Simulation summary

## Si3N4 film on the GaN(1-100) substrate, Ga atom (bonded to 1 H at 1.54 Å and 3 N at 1.97 to 2.00 Å; 0.7 Å into the GaN from the interface) in a stack
DFT-HSE06 results
remark: one small model of the interface
intrinsic-atomic-orbital (IAO) charge of Ga (ground state): 0.65 e

## non-crystalline SiO2 on the (-201) plane of beta-phase Ga2O3, Ga atom (bonded to 6 O at 1.94 to 2.10 Å; 7.0 Å into the β-Ga2O3 from the interface) in a stack
DFT-HSE06 results
remark: one small model of the interface
intrinsic-atomic-orbital (IAO) charge of Ga (ground state): 1.12 e

## amorphous Al2O3 on amorphous InGaZn4O7, Ga atom (bonded to 3 O at 1.86 to 1.89 Å and 1 N at 1.88 Å; bonded to the added N; 0.4 Å into the amorphous Al2O3 from the interface) at an O vacancy with added NH (charge 0; at the interface) in a stack
DFT-HSE06 results
remark: one small model of the interface; includes a wider rearrangement of the stack; atoms move off their sites
intrinsic-atomic-orbital (IAO) charge of Ga (ground state): 1.08 e

## Al2O3 film on the Al0.25Ga0.75N(0001) substrate, Ga atom (bonded to 3 N at 1.87 Å; 2.4 Å from the defect's centre; 5.9 Å into the Al0.25Ga0.75N from the interface at the Ga face (0001) of Al0.25Ga0.75N) at an N vacancy (charge +3; 6.1 Å into the Al0.25Ga0.75N from the interface at the N face (000-1) of Al0.25Ga0.75N) in a stack
DFT-HSE06 results
remark: one small model of the interface; the glass has partly ordered
intrinsic-atomic-orbital (IAO) charge of Ga (ground state): 0.89 e

## Al0.5Ga0.5N grown pseudomorphically on GaN(0001), Ga atom (bonded to 4 N at 1.96 to 1.97 Å; 6.0 Å into the Al0.5Ga0.5N from the interface at the N face (000-1) of GaN) in a stack
DFT-HSE06 results
remark: one small model of the interface; the alloy is an ordered stand-in
intrinsic-atomic-orbital (IAO) charge of Ga (ground state): 0.84 e

## HfO2 film on the GaN(0001) substrate, Ga atom (bonded to 4 N at 1.94 to 1.95 Å; 6.1 Å into the GaN from the interface at the Ga face (0001) of GaN) in a stack
DFT-HSE06 results
remark: one small model of the interface
intrinsic-atomic-orbital (IAO) charge of Ga (ground state): 0.86 e

## a-HfO2/a-InGa3Zn2O8 stack, Ga atom (bonded to 5 O at 1.82 to 2.03 Å; 4.1 Å from the defect's centre; 2.2 Å into the amorphous InGa3Zn2O8 from the interface) at C on O's site with added H (charge +4; spin moment 1 μB; 1.0 Å into the amorphous InGa3Zn2O8 from the interface) in a stack
DFT-HSE06 results
remark: one small model of the interface; includes a wider rearrangement of the stack; atoms move off their sites; a lower structure may be missing
intrinsic-atomic-orbital (IAO) charge of Ga (ground state): 1.02 e

## non-crystalline Al2O3 on the (-201) plane of beta-phase Ga2O3, Ga atom (bonded to 4 O at 1.83 to 1.92 Å; 0.4 Å into the β-Ga2O3 from the interface) in a stack
DFT-HSE06 results
remark: one small model of the interface; the glass has partly ordered
intrinsic-atomic-orbital (IAO) charge of Ga (ground state): 1.16 e

## SiO2 on the polar faces of GaN, Ga atom (bonded to 3 N at 1.98 to 2.01 Å; 0.0 Å from the defect's centre; 0.6 Å into the GaN from the interface at the Ga face (0001) of GaN) at a Ga dangling bond (backed by three N) (charge 0; spin moment 1 μB; 0.6 Å into the GaN from the interface at the Ga face (0001) of GaN) in a stack
DFT-HSE06 results
remark: one small model of the interface
intrinsic-atomic-orbital (IAO) charge of Ga (ground state): 0.60 e

## Si3N4/Al0.25Ga0.75N stack with interfaces on the polar Al0.25Ga0.75N faces, Ga atom (bonded to 4 N at 1.93 to 1.96 Å; 0.8 Å into the Al0.25Ga0.75N from the interface at the metal face (0001) of Al0.25Ga0.75N) in a stack
DFT-HSE06 results
remark: one small model of the interface
intrinsic-atomic-orbital (IAO) charge of Ga (ground state): 0.86 e

## a-HfO2/a-InGaZnO4 stack, Ga atom (bonded to 3 O at 1.87 to 1.94 Å and 1 In at 2.70 Å; 1.7 Å from the defect's centre; 6.8 Å into the amorphous InGaZnO4 from the interface) at an O vacancy (charge 0; 5.2 Å into the amorphous InGaZnO4 from the interface) in a stack
DFT-HSE06 results
remark: one small model of the interface
intrinsic-atomic-orbital (IAO) charge of Ga (ground state): 0.74 e

## SiO2 on the polar faces of Al0.25Ga0.75N, Ga atom (bonded to 1 H at 1.53 Å and 3 N at 1.97 to 1.99 Å; 0.7 Å into the Al0.25Ga0.75N from the interface at the metal face (0001) of Al0.25Ga0.75N) in a stack
DFT-HSE06 results
remark: one small model of the interface
intrinsic-atomic-orbital (IAO) charge of Ga (ground state): 0.67 e

## HfO2 film on the GaAs(110) substrate, Ga atom (bonded to 4 As at 2.44 to 2.46 Å; 7.1 Å into the GaAs from the interface) in a stack
DFT-HSE06 results
remark: one small model of the interface
intrinsic-atomic-orbital (IAO) charge of Ga (ground state): 0.08 e

## a-HfO2/a-InGaZn4O7 stack, Ga atom (bonded to 3 O at 1.88 to 1.94 Å and 1 N at 1.90 Å; bonded to the added N; at the interface) at an O vacancy with 2 N in place of 2 O beside it (charge 0; 1.1 Å into the amorphous InGaZn4O7 from the interface) in a stack
DFT-HSE06 results
remark: one small model of the interface; includes a wider rearrangement of the stack
intrinsic-atomic-orbital (IAO) charge of Ga (ground state): 0.82 e

## a-Al2O3/a-InGaZnO4 stack, Ga atom (bonded to 4 O at 1.76 to 1.92 Å; 5.9 Å from the defect's centre; 2.2 Å into the amorphous InGaZnO4 from the interface) at C on O's site with added H (charge +4; spin moment 1 μB; 0.4 Å into the amorphous InGaZnO4 from the interface) in a stack
DFT-HSE06 results
remark: one small model of the interface; includes a wider rearrangement of the stack; atoms move off their sites; a lower structure may be missing
intrinsic-atomic-orbital (IAO) charge of Ga (ground state): 1.01 e

## Al2O3 film on the GaN(0001) substrate, Ga atom (bonded to 3 N at 1.87 Å; 2.2 Å from the defect's centre; 1.3 Å into the GaN from the interface at the Ga face (0001) of GaN) at an O vacancy (charge +2; 0.8 Å into the amorphous Al2O3 from the interface at the Ga face (0001) of GaN) in a stack
DFT-HSE06 results
remark: one small model of the interface; the glass has partly ordered; includes a wider rearrangement of the stack
intrinsic-atomic-orbital (IAO) charge of Ga (ground state): 0.95 e

## pseudomorphic Al0.25Ga0.75N on GaN(0001), Ga atom (bonded to 3 N at 1.96 to 2.00 Å; 1.9 Å from the defect's centre; 1.6 Å into the GaN from the interface at the N face (000-1) of GaN) at an N vacancy (charge 0; spin moment 1 μB; 0.9 Å into the GaN from the interface at the N face (000-1) of GaN) in a stack
DFT-HSE06 results
remark: one small model of the interface; the alloy is an ordered stand-in
intrinsic-atomic-orbital (IAO) charge of Ga (ground state): 0.60 e